DFT results

unsupported 5-cation-layer (111) slab cleaved from ferroelectric o-Hf0.5Zr0.5O2 (Pca21), polarization along the c axis, alternating Hf/Zr layers, per 45 Å² surface cell: 4 adsorbed H2O per side, 1 H⁺ moved from the positive to the negative side
functional: r2SCAN+rVV10
remark: not checked against measurements
in-plane surface stress τ in the direction of the 7.14 Å cell vector (positive in tension): 1.22 N/m
surface stress in the in-plane direction orthogonal to the 7.14 Å edge of the surface cell (positive values tensile): 0.35 N/m
magnitude of the surface shear stress along the 7.14 Å cell edge: 0.08 N/m